With DD-PBE0 on HSE06 geometries, we obtain for the Zr_Al–Vac_Al center in AlN (charge 0, spin 1, about Cs symmetry, nucleus: N with 2 Al at 1.81 Å and 1 Zr at 1.95 Å, 3.31 Å from the atom with the most spin) an isotropic ¹⁴N hyperfine coupling a of 2.44 MHz, an axial ¹⁴N hyperfine coupling b (A∥ = a + 2b) of 0.96 MHz, a quadrupole coupling eQVzz/h of ¹⁴N of -1.30 MHz and a net spin on the atom (in its Voronoi cell) of 0.041 electrons.
Calculations on the N_O–Y_Ge center in α-quartz GeO2 (P3121, trigonal) (charge +1, spin 1/2, about C1 symmetry, nucleus: N with 1 O at 1.33 Å, 1 Ge at 1.89 Å and 1 Y at 2.37 Å, part of the defect and with the most spin) with HSE06 hybrid DFT (remark: a lower, rearranged state exists) yield an isotropic ¹⁴N hyperfine coupling a of 28.6 MHz, an axial ¹⁴N hyperfine coupling b (A∥ = a + 2b) of 35.6 MHz, a net spin on the atom (in its Voronoi cell) of 0.686 electrons, a net s spin on the atom (in its PAW sphere) of 0.018 electrons and a net p spin on the atom (in its PAW sphere) of 0.447 electrons.